At the r2SCAN level, SrPt2GeSb (space group P2_1/m, #11) shows an imaginary part of the interband dielectric function at 3 eV of 5.8 and an imaginary part of the interband dielectric function at 5 eV of 7.6.
At the r2SCAN level, La2Ir3ZnGe4 (space group P-4m2) shows a total DOS at the Fermi energy calculated with SOC of 0.59 per eV per atom.